First-principles data

Crystal, System, Theory, Electronic density of states near the Fermi level (within about 0.2 eV) [states/eV per atom], E_strained − E_unstrained [meV atom⁻¹], Average in-plane stress (σ_xx + σ_yy)/2 (tensile > 0) [GPa]
α-zirconium monosilicide, under biaxial strain of -1.5% in the (001) plane, DFT (PBEsol), 0.279, 8.249, -5.234